Computed values

When wurtzite Al0.75Sc0.25N alloyed with Ca and Si at 4.17% and 4.17% of the cation sites, respectively (no applied stress, one quasirandom Al32Sc12Si2Ca2N48 supercell, single-domain homogeneous reversal by way of the h-BN-type structure) is calculated with PBEsol (remark: the same calculation in r2SCAN+rVV10 missed its lab check; real films switch at far lower fields), the intrinsic coercive field from max. dE/dP along the path, forward switching is 15.3 MV/cm and the intrinsic coercive field for backward switching, from the steepest slope of the energy path is 13.4 MV/cm.
When a Zn atom (bonded to 4 O; 3.30 Å from the defect) at an O vacancy holding two H (charge 0; as two H on metals; the missing O was bonded to 2 In and 2 Zn; nearest metals In at 2.0 Å, Zn at 2.0 Å, Zn at 2.2 Å, In at 2.7 Å and Ga at 3.3 Å) in InGaZnO4 quenched into the amorphous state at 3 K ps⁻¹ is calculated with r²SCAN (remark: not checked against measurements; a learned potential made the glass; with the core hole its sign may differ), the Zn 1s binding energy shift without final-state effects, relative to the Zn average in the defect-free film is -0.09 eV and the initial-state Zn 1s core-level binding energy shift relative to the same atom in the defect-free structure is -0.03 eV.
We ran PBEsol on perovskite SrTiO3 with 1 Pb for Sr in 8 formula units (stress-free, space group R3, pseudocubic axes a ≤ b ≤ c) (remark: not checked against measurements) and found that its unit-cell dimension a is 3.899 angstrom, its b-axis lattice constant is 3.899 angstrom, its c lattice parameter is 3.899 angstrom, its V_cell/Z is 59.27 Å3 and its average bond angle at the anions bridging octahedra is 170.0 deg.
We ran HSE06 on a Zn vacancy with added H near the interface of amorphous Al2O3 on ZnO(11-20) (2.3 angstroms inside the ZnO from interface 1) (remark: one site in one model; the defect moves or rebonds away from this site; not checked against measurements) and found that its E_bind of H (isolated-atom reference, positive = stable against loss of the atom), same charge +2 with and without the atom is 4.70 eV and its energy released on binding a free H atom when EF lies at the top of the ZnO valence band is 4.70 eV.
When anatase TiO2 (I41/amd) with F on 3.12% of the O sites (1.8×10²¹ cm⁻³) (periodic array of neutral dopants, at the undoped r2SCAN lattice, site symmetry mm2) is calculated with r²SCAN (remark: not checked against measurements), the mean nearest-neighbour distance of fluorine is 2.080 angstrom, the d_min(F–NN) is 2.013 angstrom, the longest bond distance from F to its first coordination shell is 2.214 angstrom, the F off-center displacement is 0.10 angstrom and the ⟨dNN⟩ of the replaced atom in the pure host is 1.951 angstrom.
When the surface reaction CHCHCH(a) → C2H2(a) + CH(a) on NiSi(010) terminated by both Ni and Si atoms (cell with b < a < c) is calculated with harmonic transition-state theory on optB88-vdW//rev-vdW-DF2 (remark: the same calculation in rev-vdW-DF2 missed its lab check on barriers; the barrier may be too low, as DFT didn't follow the whole path), the lg(k_fwd/s⁻¹) at 200 °C is 3.5, the lg(k_fwd/s⁻¹) at 300 °C is 5.2, the lg(k_fwd/s⁻¹) at 400 °C is 6.4 and the log10(k_rev/s⁻¹) at 300 °C, per site at unit coverages is 3.2.
When the silicon–tungsten complex (Si_Hf–W_Hf) in monoclinic HfO2 (total magnetic moment 0 μB for q = +2 and 1 μB for q = +1) is calculated with DD-r²SCAN (remark: the host also self-traps holes; such values missed their lab check), the vertical optical emission energy, defect to valence band, charge +1 before capture is 2.56 eV and the vertical hole photoionization energy of the defect in charge state +2 is 4.47 eV.
We ran r²SCAN+rVV10 on the band of the symmetric Si-N stretch of N bonded to Hf and two Si (one mode per cell) at the reacting site after the step N-HfCl(NH2)2* + NH3 → N-Hf(NH2)3* + HCl (earlier: HfCl4 binds at N-H and loses Cl as HCl, then NH3 replaces the grafted group's Cl with NH2, releasing HCl (twice)) on β-Si3N4(0001) (NH2: 6.0 nm⁻², NH: 6.0 nm⁻²) (cell area 1.5 nm²) (remark: not checked against measurements; the product may have lower forms; less sure, as it couples to atoms that were held) and found that its IR band intensity per simulation cell (electric field along the surface normal) is 95 km/mol.
When antipolar orthorhombic (Pbca) ZrO2 with Zn on 3.12% of the cation sites and W on 3.12% of the cation sites (stress-free, one quasi-random Zr30ZnWO64 cell) is calculated with r²SCAN+rVV10 (remark: not checked against measurements), the smallest pseudocubic lattice constant is 5.024 angstrom, the intermediate pseudocubic lattice constant is 5.077 angstrom and the max(apc, bpc, cpc) is 5.247 angstrom.
We ran binary-encounter-Bethe (BEB) theory on G0W0 levels//ωB97X-D3(BJ) on gaseous GaH(NH3) (name: amminehydridogallium) (remark: not checked against measurements) and found that its total electron-impact ionization cross section at 50 eV is 7.86 Å², its total electron-impact ionization cross section at 70 eV is 7.99 Å², its total electron-impact ionization cross section at 100 eV is 7.60 Å², its total electron-impact ionization cross section at 200 eV is 6.03 Å², its total electron-impact ionization cross section at 500 eV is 3.71 Å² and its total electron-impact ionization cross section at 1000 eV is 2.34 Å².
When the insertion SiHCl3(g) + SiHCl(g) → SiH2ClSiCl3(g) is calculated with transition-state theory with Eckart tunneling on CCSD(T)//ωB97X-D3(BJ) (remark: the same calculation in ωB97M-V missed its lab check on rates; may be far slower at low pressure), the log10 rate constant (cm3 molecule-1 s-1, 100 °C, high-P limit) is -17.1, the log10 rate constant (cm3 molecule-1 s-1, 200 °C, high-P limit) is -16.6, the log10 rate constant (cm3 molecule-1 s-1, 300 °C, high-P limit) is -16.2 and the log10 rate constant (cm3 molecule-1 s-1, 400 °C, high-P limit) is -15.9.
We ran r²SCAN+rVV10 on CoCp2 adsorbed on fluorinated bixbyite Y2O3(111), with 3.1 bridging F per nm² (0.52 intact molecules per nm²) (remark: not checked against measurements) and found that its electronic adsorption energy ΔE_ads, exothermic negative is -1.26 eV.
When polar orthorhombic (Pca21) HfO2 with Ca on 3.12% of the cation sites and Nb on 6.25% of the cation sites (stress-free, one quasi-random Hf29Nb2CaO64 cell, uniform polarization reversal with the polar and spacer layers swapping roles) is calculated with r²SCAN+rVV10 (remark: another path to the same state is lower), the VTS per cation is 35.28 Å3 and the calculated band gap Eg (at the transition state) is 3.95 eV.
We ran HISS on a near-interface V_O–S complex for SiO2 on polar-face 4H-SiC (0.9 Å from interface 1 on the amorphous SiO2 side, Si-face (0001) 4H-SiC/SiO2 interface) (remark: one site in one model; shallow levels aren't counted) and found that its charge state stable throughout the bandgap of 4H-SiC is 0.00 e.
When a silicon monovacancy near the interface of Si2N2O with the (001) face of silicon (on the Si side, 2.3 Å from interface 1, site with 4 Si nearest neighbors, Fermi level at the Si valence band maximum, Si reservoir) is calculated with HISS (remark: one site in one model; a nearby site is lower; a lower state of another sort isn't counted; includes a wider rearrangement of the stack; not checked against measurements), the ΔEf, charge state +1 is 2.49 eV.
We ran rev-vdW-DF2 on TiBr4 adsorbed on Al-terminated Al3Ti(110) precovered with 17.1 Al per nm² (1.4 nm² cell) (remark: this method missed its lab check on clean surfaces) and found that its adsorbate binding energy (negative = attractive) is -0.68 eV.